First-principles data

* wurtzite aluminium nitride [#186], germanium–hydrogen complex (Ge_Al–H_i), charge +1, spin 1/2, about Cs symmetry, nucleus: Ge with 4 N at 1.87 Å, part of the defect, 2.52 Å from the atom with the most spin: HSE06 (remark: this charge is never the stable one; the isotropic part lacks core polarization) smallest-magnitude principal value of the ⁷³Ge hyperfine tensor -2.85 MHz, ⁷³Ge principal hyperfine coupling constant of intermediate magnitude -3.11 MHz, principal component of A(⁷³Ge) with the largest absolute value -3.78 MHz
* alpha-germanium, manganese in an interstitial position, at the measured lattice, charge +2, spin 5/2, about Td symmetry, nucleus: Ge with 4 Ge at 2.44 to 2.45 Å, 5.02 Å from the atom with the most spin, mean of 4 alike: HSE06 (remark: the isotropic part lacks core polarization) smallest-magnitude principal value of the ⁷³Ge hyperfine tensor -0.96 MHz, ⁷³Ge principal hyperfine coupling constant of intermediate magnitude -0.96 MHz, principal component of A(⁷³Ge) with the largest absolute value -1.56 MHz
* zincblende Si0.5Ge0.5, silver on the silicon site, an ordered alloy, charge -2, spin 1/2, about C1 symmetry, nucleus: Ge with 3 Si at 2.37 to 2.39 Å and 1 Ag at 2.49 Å, with the most spin: HSE06 (remark: the isotropic part lacks core polarization) smallest-magnitude principal value of the ⁷³Ge hyperfine tensor -75.8 MHz, ⁷³Ge principal hyperfine coupling constant of intermediate magnitude -76.3 MHz, principal component of A(⁷³Ge) with the largest absolute value -119 MHz
* alpha-quartz germanium(IV) oxide, silicon–yttrium complex (Si_Ge–Y_Ge), charge 0, spin 1/2, about C1 symmetry, nucleus: Ge with 4 O at 1.73 to 1.80 Å, 1.8 Å from the atom with the most spin: HSE06 (remark: a lower, rearranged state exists; the isotropic part lacks core polarization) smallest-magnitude principal value of the ⁷³Ge hyperfine tensor 19.7 MHz, ⁷³Ge principal hyperfine coupling constant of intermediate magnitude 19.9 MHz, principal component of A(⁷³Ge) with the largest absolute value 21.1 MHz